Within DFT (PBEsol), the zinc-blende gallium arsenide (110) surface [F4̄3m, No. 216] (8.0 Å thick layer) is found to have an ionisation energy of 4.99 eV. As measured, it has an ionisation energy of 5.47 eV ((110) face, 300 K, photoelectric threshold).
A sheet of Sn3GeO4 was studied in DFT-LDA (remark: doubtful), where its ionisation energy equals 5.65 eV.
Within PBE0@PBE, the C₄PdPtRb₄ (112̄0) surface [P3̄m1, No. 164] (8.0 Å thick layer) is found to have an ionisation energy of 3.77 eV.
The (110) surface of Li2ClF [P4/mmm] (21.2 Å film) was studied in DFT (PBEsol), where its ionisation energy equals 7.42 eV.
The (010) surface of MgZnO2 [Pmc21] (5.6 Å film) was studied in optB86b-vdW, where its ionisation energy equals 5.57 eV.
the lonsdaleite silicon (101̄0) surface (film thickness: 10.0 Å, termination: H) was studied in PBE0@PBE (remark: doubtful: differences from other cells or methods may come from unequal k-meshes, smearings or other settings), where its ionisation energy equals 5.29 eV.
The (11-20) surface of MgSiN2 [R3m] (9.2 Å film) was studied in DFT (PBEsol), where its ionisation energy equals 4.75 eV.
the GeN₂OSi (100) surface [P2₁, No. 4] (19.3 Å thick layer) was studied in DFT (PBE), where its ionisation energy equals 6.76 eV.